DFT results

Task: estimate the DFT (r2SCAN) result for C in Fd-3m.
Answer: calculated band gap 4.33 eV
In experiments on C (Fd-3m), the band gap is 5.3 eV (diamond, 0 K).

Q: What does LAK give for tantalum(V) oxide in Pmmn?
A: The calculated band gap is 2.90 eV.
When Ta2O5 (phase not stated) is measured, the band gap is 3.85 eV (crystalline).

Task: estimate the TPSS result for Al2NP in R3m (+1.2% biaxial strain in the (0001) plane).
Answer: calculated band gap 0.00 eV

Task: estimate the rev-vdW-DF2 result for GeS4Sb2 in R3m.
Answer: calculated band gap 0.19 eV

Task: estimate the DFT-LDA result for Cr2SeTe in Pmn21 (+0.8% uniaxial strain along [100]).
Answer: calculated band gap 0.00 eV

Task: estimate the DFT (PBEsol) result for AlGa5N6 in P3m1 (-0.5% uniaxial strain along [11-20]).
Answer: calculated band gap 2.13 eV

Q: What does HSE06@PBE give for monoclinic disodium carbonate (+2% biaxial strain in the (010) plane)?
A: The calculated band gap is 5.86 eV.

Q: What does PW91 give for BiGaO4 in P3121 (+3% biaxial strain in the (0001) plane)?
A: The calculated band gap is 0.99 eV.

Q: What does GW (G₀W₀@PBE) give for SrCaS2 in P4/mmm?
A: The calculated band gap is 4.11 eV.

Task: estimate the DFT-LDA result for Fe4Co5Pt in Cmmm (+1% uniaxial strain along [001], other dimensions held).
Answer: calculated band gap 0.00 eV

Task: estimate the LAK result for Ge4Ni3Pt in P4/mmm.
Answer: calculated band gap 0.00 eV

Q: What does DFT (PBEsol) give for K3SbAs2Cl2 in Fmm2 (at 3 GPa)?
A: The calculated band gap is 0.00 eV.

Q: What does DFT (r2SCAN) give for AlHfN3Ru3 in P-6m2 (on the lattice of HfTi3AlN3)?
A: The calculated band gap is 0.00 eV.

Q: What does DFT (PBE) give for ordered Hf0.125Ti0.875Si in Pm (-3% biaxial strain in the (001) plane)?
A: The calculated band gap is 0.00 eV.

Q: What does DFT (r2SCAN) give for C3MoTa2 in C2/m (-1.5% uniaxial strain along [001])?
A: The calculated band gap is 0.00 eV.

Q: What does revTPSS give for Hf2NbO8Zr in Pmm2 (-1.5% biaxial strain in the (001) plane)?
A: The calculated band gap is 0.00 eV.

Task: estimate the DFT (PBE) result for AuCo2Cu3Sn6 in P312.
Answer: calculated band gap 0.00 eV

Q: What does DFT (r2SCAN) give for HfO8Sn3 in P-42m (at 2 GPa)?
A: The calculated band gap is 2.54 eV.

Task: estimate the DFT (PBEsol) result for ordered W0.5Mo0.5O3 in P21/m (-0.5% biaxial strain in the (001) plane) (remark: doubtful: the gap is so narrow that the bands may be crossed or inverted).
Answer: calculated band gap 0.14 eV

Task: estimate the DFT (r2SCAN) result for CaFeMnP2 in I-4m2 (-1% biaxial strain in the (001) plane).
Answer: calculated band gap 0.00 eV

Task: estimate the DFT (PBE) result for CoIrRuSi6 in Imm2.
Answer: calculated band gap 0.00 eV

Task: estimate the DFT (r2SCAN) result for ordered Ge1.5Sn1.5N4 in R-3m.
Answer: calculated band gap 0.91 eV

Task: estimate the TPSS result for Co3Rh3W2 in Amm2.
Answer: calculated band gap 0.00 eV

Q: What does DFT (PBE) give for NbO8Ti3 in P2/m (+3% biaxial strain in the (100) plane)?
A: The calculated band gap is 0.00 eV.